DFT results

- Pt16BiSb (C2/m): WC density of states within about 0.4 eV of the Fermi energy 1.000 states/eV per atom
- tetragonal Pt₅AlSn (P4/mmm): r2SCAN density of states within about 0.4 eV of the Fermi energy 0.468 states/eV per atom
- monoclinic Y₆As₅S (C2/m), Gd dopant on an Y site (site 2 of 2), substituted fraction x = 1/18: r2SCAN density of states within about 0.4 eV of the Fermi energy 0.168 states/eV per atom, spin polarisation near the Fermi level 0.12 %, net spin magnetisation per cell 7.053 μ_B, maximum site-projected spin moment 7.056 μ_B
- Sc3InS (Pm-3m), neutral In-on-S antisite, 40-atom cell: PBEsol density of states within about 0.4 eV of the Fermi energy 0.552 states/eV per atom
- monoclinic Cu₂AlS₃ (Cc), Si dopant on an Al site, substituted fraction x = 1/6: PBEsol density of states within about 0.4 eV of the Fermi energy 0.454 states/eV per atom
- hexagonal Co₂Al₅ (P6₃/mmc), Fe dopant on a Co site (6-fold site), substituted fraction x = 1/8: OFR2 density of states within about 0.4 eV of the Fermi energy 0.377 states/eV per atom
- PdAu3In3Sn3 (P3m1), neutral In vacancy (next to 1 Au, 3 Pd and 6 Sn), 30-atom cell: r2SCAN (remark: doubtful) density of states within about 0.4 eV of the Fermi energy 0.365 states/eV per atom
- rhombohedral Y₂Ir₃Rh (R-3m), neutral Ir vacancy, periodic cell with 24 atoms: HSE06 density of states within about 0.4 eV of the Fermi energy 0.493 states/eV per atom
- monoclinic Nb₄Mo₃Ru₇ (P2/m): TASK density of states within about 0.4 eV of the Fermi energy 0.587 states/eV per atom
- trigonal Hf₂NbMn₈Al (P3m1), Ti dopant on a Hf site (next to 3 Al, 12 Mn and 1 Nb), substituted fraction x = 1/6: PBEsol density of states within about 0.4 eV of the Fermi energy 1.216 states/eV per atom, spin polarisation near the Fermi level 2.39 %, net spin magnetisation per cell 2.073 μ_B, maximum site-projected spin moment 0.475 μ_B
- orthorhombic UNi₂Al₃ (Cmmm), neutral Al vacancy (site 1 of 2), periodic cell with 36 atoms: r2SCAN density of states within about 0.4 eV of the Fermi energy 0.739 states/eV per atom, net spin magnetisation per cell 0.001 μ_B, maximum site-projected spin moment 2.165 μ_B
- trigonal Ti₃FeAl₃Si₂ (P31m), neutral Si vacancy, periodic cell with 27 atoms: HSEsol density of states within about 0.4 eV of the Fermi energy 0.494 states/eV per atom
- tetragonal LaAgGa₆ (P4/mmm), neutral La vacancy, periodic cell with 32 atoms: r2SCAN+SOC density of states within about 0.4 eV of the Fermi energy 0.294 states/eV per atom
- rhombohedral AuBi₂Te (R-3m): N12 density of states within about 0.4 eV of the Fermi energy 0.593 states/eV per atom
- tetragonal SrPdSi₃ (I4mm), As dopant on a Si site (5-fold site), substituted fraction x = 1/27: HSE06 density of states within about 0.4 eV of the Fermi energy 0.277 states/eV per atom
- monoclinic CoPt₂Al₄ (P2/m): GAM density of states within about 0.4 eV of the Fermi energy 0.265 states/eV per atom
- monoclinic Fe₃Pt₄PdNi₄ (Pm): HSE06 density of states within about 0.4 eV of the Fermi energy 0.286 states/eV per atom, spin polarisation near the Fermi level -28.61 %, maximum site-projected spin moment 3.692 μ_B
- monoclinic Zr₃Co₄Ge₄ (C2/m), Fe dopant on a Co site, substituted fraction x = 1/12: r2SCAN density of states within about 0.4 eV of the Fermi energy 0.551 states/eV per atom, spin polarisation near the Fermi level -27.58 %, net spin magnetisation per cell 12.41 μ_B, maximum site-projected spin moment 2.668 μ_B
- hexagonal YRh₂Zn₃ (P6/mmm), Ag dopant on a Rh site, substituted fraction x = 1/12: r2SCAN+SOC density of states within about 0.4 eV of the Fermi energy 0.536 states/eV per atom
- monoclinic Ta₄V₄Pd (Cm): PBEsol density of states within about 0.4 eV of the Fermi energy 1.015 states/eV per atom, formation energy referenced to the I4/mmm phases of Ta₈Pd and V₈Pd 31.93 meV/atom
- Y8BiTe4Se3 (R-3m): PBEsol density of states within about 0.4 eV of the Fermi energy 0.463 states/eV per atom
- monoclinic Cu₂HgSnSeTe₃ (Cm): HSEsol density of states within about 0.4 eV of the Fermi energy 0.043 states/eV per atom
- hexagonal ScZn₂ (P-62m), neutral Zn vacancy (next to 6 Sc and 3 Zn), periodic cell with 27 atoms: r2SCAN density of states within about 0.4 eV of the Fermi energy 0.567 states/eV per atom
- tetragonal BaCuAlSi₂ (I-4m2), Zn dopant on a Si site, substituted fraction x = 1/10: OFR2 density of states within about 0.4 eV of the Fermi energy 0.235 states/eV per atom